Calculated properties

The initial uptake of bis(ethylcyclopentadienyl)ruthenium after the inhibitor diethyl sulfide (100 Pa; a layer with a one-molecule gap in each cell wherever it stays) on bare Cu(111) against SiOCH (modelled by methylated amorphous SiO2 with 2.8 Si-CH3 and 1.4 OH per nm²) (precursor at 10 Pa) was studied in transition-state theory on optB88-vdW//r2SCAN+rVV10 (no better than guessing on published processes) (remark: r2SCAN+rVV10 missed its lab check on sticking probabilities; first steps on ideal surfaces, not a film's selectivity; one patch of a glass that a learned potential made; the limits are for a further step that takes 1 s or no time; the slab may have a lower form; this approach missed its lab check on selectivity; uptake on Cu(111) is rough; uptake on SiOCH may be too high), where its lower bound on log10(r_uptake on Cu(111) / r_uptake on SiOCH) at 150 °C equals 9.4, its lower bound on log10(r_uptake on Cu(111) / r_uptake on SiOCH) at 250 °C equals 9.8, its lower bound on log10(r_uptake on Cu(111) / r_uptake on SiOCH) at 350 °C equals 7.6, its upper bound of log_10(r_Cu(111)/r_SiOCH), r = uptake rate, at 150 °C equals 18.1, its upper bound of log_10(r_Cu(111)/r_SiOCH), r = uptake rate, at 250 °C equals 13.2 and its upper bound of log_10(r_Cu(111)/r_SiOCH), r = uptake rate, at 350 °C equals 10.4.